With r2SCAN meta-GGA, we obtain for NiCu2 (Cmcm) a calculated energy gap of 0.00 eV. With HSE06 hybrid DFT, we obtain for ScNbO4 (scandium niobate) (Cmc21) (+0.8% (001) biaxial strain) a cell parameter a of 3.705 angstrom, a unit-cell edge length b of 16.01 angstrom, a c of 5.176 angstrom, a D_calc of 4.368 g/cc, a mean nearest-neighbour distance of 1.927 angstrom and a first-shell O bond distance (max.) of 2.272 angstrom. Calculations on Ga3Al2N4P (R3m) (+1% equibiaxial strain in (10-10), other strain components zero) with HSE06 hybrid DFT yield a mean density of states in a window of roughly ±0.2 eV centred on EF of 0.046 states/eV per atom, an elastic strain energy of 3.165 meV per atom and a direction-averaged in-plane stress σip (positive for tension) of 3.904 GPa. With GAM, we obtain for ScCd3AlO6 (R3m) a hole effective mass (harmonic mean over directions) of 3.938 mₑ.